First-principles data

[ωB97X-D3(BJ)] transition state of the gas-phase reaction CoCp2 + Si(OH)3(Si(OH)3) → Co(Si(OH)3)Cp + Si(OH)3(cyclo[CHCHCHCHCH]), doublet path, step 1 of 2; second reactant: a molecular model of an oxygen vacancy, which is an Si-Si bond; surface modeled: silica (remark: another of the model's groups binds in the highest saddle, which may lie too low): Co-C distance (bond that the reaction breaks) = 2.11 Å, Co-C Mayer bond order (bond that the reaction breaks) = 2.24, Si-Si distance (bond that the reaction breaks) = 2.43 Å, Si-Si Mayer bond order (bond that the reaction breaks) = 0.61, Co-Si distance (bond that the reaction forms) = 2.46 Å, Co-Si Mayer bond order (bond that the reaction forms) = 0.33
[ωB97X-D3(BJ)] gas-phase reaction CoCp(CO)2 + Si(OH)(OSiH3)3 → Co(OH)(CO)2 + Si(OSiH3)3(cyclo[CHCHCHCHCH]), second reactant: a molecular model of a lone silanol; surface modeled: silica: Co-C distance (reacting bond in the first reactant) = 2.06 Å, Co-C Mayer bond order (reacting bond in the first reactant) = 2.08, Hirshfeld charge on the Co in the first reactant = 0.00 e, Si-O distance (reacting bond in the second reactant) = 1.63 Å, Si-O Mayer bond order (reacting bond in the second reactant) = 1.34, Hirshfeld charge on the Si at the reaction site in the second reactant = 0.61 e